Computed values

According to transition-state theory on ωB97M-V//r2SCAN+rVV10, RuO4 adsorbed on amorphous SiO2 with 4.1 Si-CH3 per nm² (1.45 nm² cell) (remark: not checked against measurements; a lower, reacted state exists; one patch of a glass that a learned potential made; the slab may have a lower form) has a Arrhenius activation energy of molecular desorption (250 °C) of 0.43 eV, a log10 of the rate constant of molecular desorption in s⁻¹ (150 °C) of 10.1, a log10 of the rate constant of molecular desorption in s⁻¹ (250 °C) of 11.1, a log10 of the rate constant of molecular desorption in s⁻¹ (350 °C) of 11.7 and a log10 of the rate constant of molecular desorption in s⁻¹ (450 °C) of 12.2. At the transition-state theory on r2SCAN+rVV10 level, bis(ethylcyclopentadienyl)ruthenium adsorbed on a full inhibitor layer of methanesulfonic acid (bound by MeSO3H + NH2* → CH3SO3* + NH3; 3.4 per nm²) on amorphous Si3N4 with 4.3 NH2 and 4.3 NH per nm² (1.16 nm² cell) (remark: not checked against measurements; one patch of a glass that a learned potential made; the slab has a lower form; with estimated vibrations) shows a Arrhenius activation energy of molecular desorption (250 °C) of 0.66 eV, a log10 of the prefactor of molecular desorption in s⁻¹ (250 °C) of 18.2, a log10 of the rate constant of molecular desorption in s⁻¹ (150 °C) of 10.3, a log10 of the rate constant of molecular desorption in s⁻¹ (250 °C) of 11.9 and a log10 of the rate constant of molecular desorption in s⁻¹ (350 °C) of 12.9.